cubic Mo in Im-3m, #229, (111) equi-biaxial tensile straining with free Poisson relaxation perpendicular to the plane / RPBE (remark: past the first instability in r2SCAN) / mean in-plane Cauchy stress at a biaxial strain of 6% 19.8 GPa / mean in-plane Cauchy stress at a biaxial strain of 8% 24.7 GPa / mean in-plane Cauchy stress at a biaxial strain of 10% 28.7 GPa / mean in-plane Cauchy stress at a biaxial strain of 12% 31.8 GPa / mean in-plane Cauchy stress at a biaxial strain of 14% 34.0 GPa / mean in-plane Cauchy stress at a biaxial strain of 16% 35.2 GPa
hexagonal TaN in P-6m2, #187, WC structure, (10-10) biaxial tension, equal in-plane strains, zero out-of-plane normal stress / RPBE / mean in-plane Cauchy stress at a biaxial strain of 0.8% 5.69 GPa / mean in-plane Cauchy stress at a biaxial strain of 2% 13.6 GPa / mean in-plane Cauchy stress at a biaxial strain of 4% 25.0 GPa / mean in-plane Cauchy stress at a biaxial strain of 6% 34.1 GPa / mean in-plane Cauchy stress at a biaxial strain of 8% 41.1 GPa / mean in-plane Cauchy stress at a biaxial strain of 10% 46.2 GPa
cubic TiN in Fm-3m, #225, (100) equi-biaxial tensile straining with free Poisson relaxation perpendicular to the plane / GGA-PBEsol / mean in-plane Cauchy stress at a biaxial strain of 0.8% 5.56 GPa / mean in-plane Cauchy stress at a biaxial strain of 2% 12.7 GPa / mean in-plane Cauchy stress at a biaxial strain of 4% 22.3 GPa
cubic Ir in Fm-3m, #225, (100) equi-biaxial tensile straining with free Poisson relaxation perpendicular to the plane / r²SCAN (remark: past the first instability in r2SCAN) / mean in-plane Cauchy stress at a biaxial strain of 14% 27.0 GPa
cubic Ta in Im-3m, #229, (111) equi-biaxial tensile straining with free Poisson relaxation perpendicular to the plane / GGA-PBEsol (remark: past the first instability in r2SCAN) / mean in-plane Cauchy stress at a biaxial strain of 20% 34.8 GPa / mean in-plane Cauchy stress at a biaxial strain of 22% 35.8 GPa / mean in-plane Cauchy stress at a biaxial strain of 24% 36.2 GPa / mean in-plane Cauchy stress at a biaxial strain of 26% 36.3 GPa / mean in-plane Cauchy stress at a biaxial strain of 28% 36.1 GPa / mean in-plane Cauchy stress at a biaxial strain of 30% 35.5 GPa
tetragonal MoSi₂ in I4/mmm, #139, C11b-type structure, isotropic in-plane tensile strain in (110), perpendicular lattice spacing optimized / RPBE / mean in-plane Cauchy stress at a biaxial strain of 0.8% 3.92 GPa / mean in-plane Cauchy stress at a biaxial strain of 2% 9.14 GPa / mean in-plane Cauchy stress at a biaxial strain of 4% 16.2 GPa / mean in-plane Cauchy stress at a biaxial strain of 6% 21.6 GPa / mean in-plane Cauchy stress at a biaxial strain of 8% 25.7 GPa
trigonal SiO₂ in P3₁21, #152, α-quartz phase, (11-20) biaxial tension with equal in-plane strains, zero out-of-plane normal stress / GGA-PBEsol / mean in-plane Cauchy stress at a biaxial strain of 0.8% 0.71 GPa / mean in-plane Cauchy stress at a biaxial strain of 2% 1.76 GPa / mean in-plane Cauchy stress at a biaxial strain of 3% 2.66 GPa / mean in-plane Cauchy stress at a biaxial strain of 4% 3.56 GPa / mean in-plane Cauchy stress at a biaxial strain of 4.5% 4.13 GPa / mean in-plane Cauchy stress at a biaxial strain of 5% 5.04 GPa
cubic InP in F-43m, #216, (111) equi-biaxial tensile straining with free Poisson relaxation perpendicular to the plane / r²SCAN / mean in-plane Cauchy stress at a biaxial strain of 12% 10.7 GPa / mean in-plane Cauchy stress at a biaxial strain of 14% 11.4 GPa / mean in-plane Cauchy stress at a biaxial strain of 16% 11.8 GPa / mean in-plane Cauchy stress at a biaxial strain of 18% 12.0 GPa / mean in-plane Cauchy stress at a biaxial strain of 20% 12.1 GPa / mean in-plane Cauchy stress at a biaxial strain of 22% 12.0 GPa